DFT results

Within r2SCAN+rVV10, polar orthorhombic (Pca21) HfO₂ with 50% Zr on the cation sites, the dopants filling adjacent cation planes in turn, normal to the a axis (Hf₁₆Zr₁₆O₆₄ supercell, cell shape and volume relaxed to zero stress) is found to have an average dynamical charge of Zr, Born (transverse) of 5.32 e, an average dynamical charge of Hf, Born (transverse) of 5.26 e and an average dynamical charge of O, Born (transverse) of -2.64 e. tetragonal (P42/nmc) ZrO2 with N on 1.56% of the anion sites and F on 1.56% of the anion sites (Zr₃₂O₆₂NF supercell, cell shape and volume relaxed to zero stress) was studied in r2SCAN+rVV10, where its average dynamical charge of Zr, Born (transverse) equals 5.43 e, its average dynamical charge of O, Born (transverse) equals -2.72 e, its average dynamical charge of N, Born (transverse) equals -3.34 e and its average dynamical charge of F, Born (transverse) equals -1.69 e. polar orthorhombic (Pca21) ZrO2 with Se on 1.56% of the anion sites (Zr₃₂O₆₃Se supercell, cell shape and volume relaxed to zero stress) was studied in r2SCAN+rVV10, where its average dynamical charge of Zr, Born (transverse) equals 5.38 e, its average dynamical charge of O, Born (transverse) equals -2.70 e and its average dynamical charge of Se, Born (transverse) equals -1.71 e. Within r2SCAN+rVV10, polar orthorhombic (Pca21) ZrO2 with Se on 6.25% of the anion sites (Zr₃₂O₆₀Se₄ supercell, cell shape and volume relaxed to zero stress) is found to have an average dynamical charge of Zr, Born (transverse) of 5.37 e, an average dynamical charge of O, Born (transverse) of -2.74 e and an average dynamical charge of Se, Born (transverse) of -1.82 e. Within r2SCAN+rVV10, polar orthorhombic (Pca21) ZrO2 ((011) film at +1% biaxial strain) is found to have an average dynamical charge of Zr, Born (transverse) of 5.37 e and an average dynamical charge of O, Born (transverse) of -2.69 e. Within r2SCAN+rVV10, vacancy-compensated, anion-doped Pca2₁ ZrO₂ with N on 6.25% of anion sites and 3.12% of O sites empty (Zr₃₂O₅₈N₄ supercell, cell shape and volume relaxed to zero stress) (remark: the polar phase is strongly distorted; a more distorted form of the stress-free polar phase is lower) is found to have an average dynamical charge of Zr, Born (transverse) of 5.32 e, an average dynamical charge of N, Born (transverse) of -3.28 e and an average dynamical charge of O, Born (transverse) of -2.71 e. Within r2SCAN+rVV10, vacancy-compensated, anion-doped Pca2₁ ZrO₂ with N on 3.12% of anion sites and 1.56% of O sites empty (epitaxial (111) film, in-plane biaxial strain of -2%, Zr₃₂O₆₁N₂ supercell) is found to have an average dynamical charge of Zr, Born (transverse) of 5.34 e, an average dynamical charge of O, Born (transverse) of -2.69 e and an average dynamical charge of N, Born (transverse) of -3.22 e. monoclinic (P21/c) HfO2 with Zr on 75% of the cation sites (stress-free, one quasi-random Zr24Hf8O64 cell) was studied in r2SCAN+rVV10, where its average dynamical charge of Zr, Born (transverse) equals 5.28 e, its average dynamical charge of Hf, Born (transverse) equals 5.21 e and its average dynamical charge of O, Born (transverse) equals -2.63 e.